- SiO$_2$ (P2$_1$3, #198): GGA-PBE lowest Γ-point phonon frequency excluding acoustic modes (imaginary reported as negative) -28.77 cm⁻¹, ε$_∞$ (isotropic average) 2.184, static refractive index n(0) averaged over directions 1.478, n$_e$ − n$_o$ 0.000; vs measured: SiO2 (amorphous): electronic permittivity 2.13 (293 K, square of refractive index); SiO2 (phase not stated): size of the birefringence 0.009; SiO2 (quartz, P3121): refractive index 1.543 (single crystal, at 755 nm)
- WSi$_3$O$_8$ (C2, #5): WC (remark: doubtful: it includes the strain energy of another functional's geometry) E$_{form}$ -2.39 eV per atom
- SnPtS$_4$ (P2/m, #10), +2% isotropic strain within the (001) plane: PBE+D3(BJ) calculated electronic band gap 0.80 eV
- Mo$_2$Se$_3$Te (P3m1, #156), P3m1-ordered, unlike-pair fraction 24%: PBE+D3(BJ) relative energy taking the P3m1 atomic ordering with 6% unlike-species pairs as zero 0.000 meV atom⁻¹